According to WC, InAlBAs3 [P3m1] (remark: doubtful: it includes the strain energy of another functional's geometry) has an E$_{form}$ of 0.02 eV per atom.
At the PBE+D3(BJ) level, a free-standing 2D crystal of molybdenum rhenium sulfide MoReS$_{4}$ [Pmma] (1 layer) shows an E$_{form}$ of -0.60 eV per atom.